First-principles data

| formula | symmetry | system | method | computed band gap [eV] |
|---|---|---|---|---|
| Pt2Pd8Bi(100) | C2/m | film 20.7 angstroms in thickness | hybrid DFT (HSE06) | 0.00 |
| NiCuTe(110) | F-43m | film 10.2 angstroms in thickness | DFT (r2SCAN) | 0.00 |